Simulation summary

formula	space group	functional	result
YbCoIn5	P4/mmm	r2SCAN	DOS at the Fermi level (SOC included) 0.50 per eV per atom
ordered LaTe0.5S0.5	R-3m	r2SCAN+rVV10	DOS at the Fermi level (SOC included) 0.30 per eV per atom
AuGeSb	C2	r2SCAN+rVV10	DOS at the Fermi level (SOC included) 0.03 per eV per atom
Ag2Au8Al3	Cmmm	r2SCAN	DOS at the Fermi level (SOC included) 0.30 per eV per atom
Ti5CSb3	P63/mcm	r2SCAN	DOS at the Fermi level (SOC included) 0.83 per eV per atom
AuZn3	P63/mmc	r2SCAN	DOS at the Fermi level (SOC included) 0.20 per eV per atom
PdTe2Se	P-1	r2SCAN+rVV10	DOS at the Fermi level (SOC included) 0.32 per eV per atom
Ta2WCr	P4/mmm	r2SCAN	DOS at the Fermi level (SOC included) 0.82 per eV per atom; cohesive energy Ec including the spin-orbit interaction 6.51 eV/atom
Mg4GaSn2	P1	r2SCAN	DOS at the Fermi level (SOC included) 0.30 per eV per atom
La2MnIr3As4	P-4m2	r2SCAN	DOS at the Fermi level (SOC included) 0.38 per eV per atom
Mn6NiPt	P4/mmm	r2SCAN	DOS at the Fermi level (SOC included) 0.42 per eV per atom; cohesive energy Ec including the spin-orbit interaction 3.93 eV/atom
ZrPtIn5	P4/mmm	r2SCAN	DOS at the Fermi level (SOC included) 0.39 per eV per atom